First-principles data

| compound | system | functional | remark | tilt of the tails from the surface normal [degrees] |
|---|---|---|---|---|
| bare GaN(10-10) surface | ordered monolayer of the phosphonic acid C18H39O3P (R-PO(OH)2 → RPO3H* + H*, R = octadecyl, H* on a surface anion), grafting density 3.04 molecules/nm², 1 per simulation cell | rev-vdW-DF2 | this kind of calculation missed its lab check; such tilts were far too large; protons moved, so the layer isn't quite the equation's product | 58 |
| bare Al(111) surface | ordered monolayer of the thiol C6H6S (R-SH → RS* + ½ H2, R = phenyl), grafting density 3.63 molecules/nm², 1 per simulation cell | rev-vdW-DF2 | this kind of calculation missed its lab check; such tilts were far too large | 42 |